Calculated properties

[r²SCAN] FeCoPt2 in Pmm2, #25: Fe magnetic moment = 3.32 Bohr magnetons, Co magnetic moment = 2.18 Bohr magnetons
[r²SCAN] SrCa2Ge6 in P6/mmm, #191: L* value = 76, color coordinate a* = -2, CIE 1976 b* coordinate = -2, C* = 2